Computed values

Au5Ge2As3 [I4/mmm, No. 139] was studied in r²SCAN+rVV10, where its magnetic moment equals 0.0 μB/atom.
CaCrO2 [P4/mmm, No. 123] was studied in r²SCAN+U, where its magnetic moment equals 0.0 μB/atom.
Sr2Fe3O6Te [I4/mmm] was studied in r²SCAN, where its magnetic moment equals 0.0 μB/atom.
CeBi3Ir4O14 [R-3m, No. 166] was studied in r²SCAN, where its magnetic moment equals 0.0 μB/atom.